First-principles data

crystal & space group & system & method & remark & result \\
\hline
NbWS3Se & - & sheet & GFN1-xTB (tight binding) & - & DOS near E_F (about ±0.4 eV) 0.573 states/eV per atom \\
Fe3InC & Pm-3m & Al substituting for In, 12.5% Al & DFT-PBEsol & - & DOS near E_F (about ±0.4 eV) 1.013 states/eV per atom; spin polarization near E_F -39.20 %; total magnetic moment per cell 25.44 μB; largest on-site spin moment 1.145 μB \\
Nb3W5Se8S8 & P1 & - & PBE+D3(BJ) & doubtful & DOS near E_F (about ±0.4 eV) 0.378 states/eV per atom \\
Ni2Al5 & P6_3/mmc, hexagonal & - & DFT-r2SCAN & - & DOS near E_F (about ±0.4 eV) 0.329 states/eV per atom \\
LiCoAs & P4/nmm, tetragonal & - & WC & doubtful & DOS near E_F (about ±0.4 eV) 0.619 states/eV per atom \\
ZrTi5N6 & C2/m, monoclinic & - & WC & - & DOS near E_F (about ±0.4 eV) 0.398 states/eV per atom \\
Mg2InSn & Cmmm, orthorhombic & - & r2SCAN+SOC & doubtful: the k-mesh, or the interpolation on it, may be too coarse & DOS near E_F (about ±0.4 eV) 0.343 states/eV per atom \\
ScVSi2S2 & P4mm, tetragonal & - & DFT-PBE & - & DOS near E_F (about ±0.4 eV) 0.433 states/eV per atom \\
Ba2TiTaO6 & P4/mmm, tetragonal & neutral H_i center, 30-atom simulation cell & DFT-PBEsol & - & DOS near E_F (about ±0.4 eV) 0.173 states/eV per atom \\
Ba4BiAsSb2O12 & I4/mmm, tetragonal & - & DFT-PBEsol & - & DOS near E_F (about ±0.4 eV) 0.075 states/eV per atom \\
Pt2GeSi & Pmma, orthorhombic & neutral Ge_Pt center (next to 2 Ge and 4 Si), 32-atom simulation cell & DFT-r2SCAN & - & DOS near E_F (about ±0.4 eV) 0.292 states/eV per atom \\
ZrTiH2 & Pmmm, orthorhombic & neutral Ti_i center, 32-atom simulation cell & AM05 & - & DOS near E_F (about ±0.4 eV) 0.637 states/eV per atom \\
TaMoC2 & P-6m2 & - & DFT (LDA) & - & DOS near E_F (about ±0.4 eV) 0.500 states/eV per atom \\
Ti3VSi8 & C222 & Hf substituting for Ti (site 2 of 2), 1 in 6 & DFT-r2SCAN & - & DOS near E_F (about ±0.4 eV) 0.280 states/eV per atom \\
ZrTaAlC & P-6m2, hexagonal & Hf_Zr center, 25% Hf-doped & DFT-PBEsol & - & DOS near E_F (about ±0.4 eV) 0.336 states/eV per atom \\
Ti3Co2NiSi3 & Amm2, orthorhombic & - & DFT-r2SCAN & - & DOS near E_F (about ±0.4 eV) 0.650 states/eV per atom \\
WTaS3Se & P3m1, trigonal & As_Se center, 1 out of 4 & PBE+D3(BJ) & doubtful & DOS near E_F (about ±0.4 eV) 0.492 states/eV per atom \\
LaYAl4 & I-4m2, tetragonal & - & DFT-PBE & - & DOS near E_F (about ±0.4 eV) 0.571 states/eV per atom; enthalpy of mixing ΔH_mix from the Fd-3m end members YAl2 and LaAl2 23.84 meV atom⁻¹ \\
Si2GeSn & R3m & Bi substituting for Sn, 1 in 7 & DFT-PBEsol & doubtful & DOS near E_F (about ±0.4 eV) 0.186 states/eV per atom \\
D03-ordered Fe3Al & - & Sn_Al center, 1 out of 8 & DFT (LDA) & - & DOS near E_F (about ±0.4 eV) 1.071 states/eV per atom; spin polarization near E_F -9.51 %; total magnetic moment per cell 43.53 μB; largest on-site spin moment 2.326 μB \\
Hf4ZrC5 & C2/m, monoclinic & neutral Hf_i center, 30-atom simulation cell & r2SCAN+rVV10 & - & DOS near E_F (about ±0.4 eV) 0.204 states/eV per atom \\
PdNiSi & P31m, trigonal & neutral Si_Ni center, 27-atom simulation cell & DFT-r2SCAN & - & DOS near E_F (about ±0.4 eV) 0.253 states/eV per atom \\
TiWAl6 & P4/mmm & Mo substituting for W, 1 in 4 & DFT-r2SCAN & - & DOS near E_F (about ±0.4 eV) 0.279 states/eV per atom \\
Hf4CN3 & Pm-3m, cubic & - & DFT-PBE & - & DOS near E_F (about ±0.4 eV) 0.275 states/eV per atom \\